- cubic diamond (C), nearest-neighbor Mg_{C}–Ge_{C} pair, charge +1, spin 1/2, about Cs symmetry, nucleus: C with 3 C at 1.51 to 1.53 Å and 1 Ge at 1.85 Å, 4.26 Å from the atom with the most spin: HSE06 smallest-magnitude principal value of the ¹³C hyperfine tensor 10.3 MHz, intermediate-magnitude principal value of the ¹³C hyperfine tensor 10.5 MHz, ¹³C hyperfine tensor eigenvalue with the largest absolute value 43.4 MHz, core-polarization contribution to the ¹³C isotropic hyperfine coupling constant -12.8 MHz